Calculated properties

HSE12 run on In2Ga4P3Sb3 (P3m1), on the lattice of In2Al4P3Sb3 finished: calculated energy band gap = 0.00 eV
rSCAN run on monoclinic Ir2Ni2Ge3Si (Pm, No. 6), -1.5% biaxial strain in the (010) plane finished: calculated energy band gap = 0.00 eV
PBEsol run on cubic BaNbO3, +1% biaxial strain in the (110) plane finished: calculated energy band gap = 0.00 eV
HISS run on tetragonal Ni12AlP3 (P4/mmm, No. 123), at 6 GPa finished: calculated energy band gap = 0.00 eV